Calculated properties

We ran DFT (r2SCAN) on Sb on the Ga site in cubic ordered Ga0.875Al0.125As [F-43m] (ordered alloy, Wyckoff position 4a, coordinated by 4 As at an average distance of 2.46 Å) and found that its distance from the Sb atom to its nearest neighbour, As (charge 0) is 2.69 Å and its displacement of the Sb atom from the lattice site (charge 0) is 0.49 Å.